DFT results

PW91 run on cadmium mercury zinc selenide (CdHgZnSe3) (Imm2) (remark: doubtful: it includes the strain energy of another functional's geometry) finished: energy of formation = -0.49 eV per atom
GGA-PBE run on gold iron phosphide (AuFeP) (P-62m) finished: energy of formation = 0.28 eV per atom
GGA-PBEsol run on MnCoIr intermetallic (Imma) (remark: not the ground state) finished: energy of formation = 0.22 eV per atom
LAK run on calcium tin antimonide (Ca2SnSb) (Amm2) finished: energy of formation = -0.64 eV per atom
GGA-PBE run on ordered GeS0.25Se0.5Te0.25 (Pmm2) (remark: doubtful: it includes the strain energy of another functional's geometry) finished: energy of formation = -0.15 eV per atom
PET-OMAD-S (machine-learned potential) run on ordered Si0.5Ge0.5 (Cm) finished: energy of formation = 0.01 eV per atom
r²SCAN run on Al4C2Sn (R3m) (remark: doubtful: it includes the strain energy of another functional's geometry) finished: energy of formation = 0.05 eV per atom
PET-OMAD-S (machine-learned potential) run on w-boron nitride (remark: doubtful: it includes the strain energy of another functional's geometry) finished: energy of formation = -1.37 eV per atom [measured: formation enthalpy = -262 kJ/mol (w-BN (wurtzitic), 298 K, derived from measured w-BN to h-BN transformation enthalpy, differential scanning calorimetry)]
PET-OMAD-S (machine-learned potential) run on SnPbSeTe (P4/mmm) finished: energy of formation = -0.39 eV per atom
GGA-PBEsol run on ScInN2 (Cm) finished: energy of formation = -0.93 eV per atom
GGA-PBEsol run on tin zinc oxide (SnZn3O4) (Cm) finished: energy of formation = -1.30 eV per atom
r²SCAN run on LiAsCr4O8 (Imm2) (remark: doubtful: it includes the strain energy of another functional's geometry) finished: energy of formation = -2.12 eV per atom
LDA run on beta-iron selenide (P4/nmm) (remark: not the ground state; doubtful) finished: energy of formation = -0.40 eV per atom [measured: formation enthalpy = -75.3 kJ/mol (298 K)]
optB86b-vdW run on Co3Pt3Al2 intermetallic (Fmmm) (remark: doubtful: it includes the strain energy of another functional's geometry) finished: energy of formation = -0.45 eV per atom
MS2 run on PbAs2O6 (P-31m) (remark: doubtful: it includes the strain energy of another functional's geometry) finished: energy of formation = -1.42 eV per atom
LDA run on AlGa2Sb3Te9, atomically thin sheet finished: energy of formation = -0.12 eV per atom
GGA-PBE run on InGaSb2 (Ima2) finished: energy of formation = -0.12 eV per atom
MACE-MPA-0+D3(BJ) (machine-learned potential) run on W3MoSe5Te3 (Pm) finished: energy of formation = -0.42 eV per atom
LDA run on Ti2CN (R-3m) finished: energy of formation = -1.59 eV per atom
GGA-PBE run on lead cadmium telluride (PbCdTe2) (R-3m) finished: energy of formation = -0.43 eV per atom
r²SCAN run on HfWSe4, sheet (remark: doubtful: it includes the strain energy of another functional's geometry) finished: energy of formation = -0.83 eV per atom
PET-OMAD-S (machine-learned potential) run on PbSi4Ge5 (I-4m2) finished: energy of formation = 0.10 eV per atom
TPSS run on Ti2NbN3 (Pmmm) (remark: doubtful: it includes the strain energy of another functional's geometry) finished: energy of formation = -1.50 eV per atom
GGA-PBEsol run on Pt3Cd3Sn2 (Pmm2) (remark: doubtful: it includes the strain energy of another functional's geometry) finished: energy of formation = -0.07 eV per atom